1. amorphous InGaZnO4 of low density (4.75 g/cm³), O atom (neighbours Ga at 1.92 Å (which has 4 O), In at 2.19 Å (5 O), In at 2.23 Å (5 O), Zn at 2.23 Å (4 O); 3.85 Å from the defect) at an O vacancy (charge 0; the missing O was bonded to 2 Ga and 1 Zn; nearest metals Ga at 2.1 Å, Ga at 2.4 Å, Zn at 2.6 Å, In at 3.6 Å and In at 3.6 Å), 1 eV broadening, energy scale calibrated to ZnO's measured peak: r2SCAN with half a core hole (remark: such values missed their lab check; a learned potential made the glass) oxygen K-edge photoabsorption onset (defined by σ reaching 0.25 Mb) 531.67 eV, O K-edge XAS centroid (528–548 eV) 538.62 eV, location of the 1st of 3 maxima in the O K-edge absorption cross-section 534.2 eV, position of the 2nd of 3 oxygen K-edge absorption peaks 538.9 eV, O K-edge photoabsorption peak location (no. 3 of 3) 545.6 eV